Computed values

Calculations on a sheet of SnSSe [C2/c] (1 layer) with r²SCAN+D3(BJ) yield a hole mass (harmonic mean over directions) of 0.652 m_e.

Calculations on a neutral germanium vacancy (4-fold site) in Sr2Au4Ge3As [P-4m2, #115] (30-atom cell, from the pure elements) with HSE06 hybrid DFT (remark: doubtful: it includes the strain energy of another functional's geometry) yield a formation energy of -0.03 eV.

With PET-OMAD-S (machine-learned potential), we obtain for Cd substituting for Ga (site 3 of 6) in InGa3N4 [P3m1] (1 in 18) a substitution energy of 2.98 eV.

With DFT (PBEsol), we obtain for Cs4CuBr3 [Cmmm, #65] a shear modulus (Hill average) of 5.11 GPa, a Young's modulus (Hill average) of 13.25 GPa, a highest zone-centre vibration of the computed cell of 80.07 cm⁻¹, a Poisson's ratio (Hill average) of 0.295, a longitudinal speed of sound in a polycrystal of 2.179 km/s and a transverse speed of sound in a polycrystal of 1.174 km/s.